Computed values

orthorhombic Hf1 O8 Si3 [Fmm2, #42] by PET-MAD-S 1.6+D3(BJ) (machine-learned potential) -> cell volume per atom 20.2 Å3/atom
ZrPtS4 [P2/m], +2.4% uniaxial strain along [010] by GW (G0W0 from PBE) -> calculated smallest direct gap 1.367 eV
cubic strontium titanate [Pm3̄m, #221], -1.2% biaxial strain parallel to (110) by PBEsol -> average ε∞ 6.365; vs measured: unstrained SrTiO3 (perovskite, Pm-3m): electronic permittivity 5.2
MoReTe4 [P-6m2] by r²SCAN+rVV10 -> electronic DOS in a window of about ±0.2 eV centered on the Fermi energy 0.333 states/eV per atom, spin polarization near EF 74.46 %, maximum site-projected spin moment 1.018 μ_B